Simulation summary

Task: estimate the r2SCAN+U result for MgNi₄O₈ in R3̄m, no. 166.
Answer: elastic shear modulus 74 GPa and elastic modulus (E) 183 GPa

Q: What does an optimally tuned hybrid (PBE-based) give for Na₂Sb₄O₁₁ in R3̄c, no. 167?
A: The SR exact-exchange weight from optimal tuning is 25.3 % and the spread of the Wannier function used for tuning is 0.86 Å².

Task: estimate the HSE06 result for wurtzite-stannite Ag₂ZnGeS₄.
Answer: net magnetization 0.00 μ_B/atom

Task: estimate the r2SCAN result for MgPdIn₄ in I4/mcm, no. 140.
Answer: elastic shear modulus 23 GPa and elastic modulus (E) 62 GPa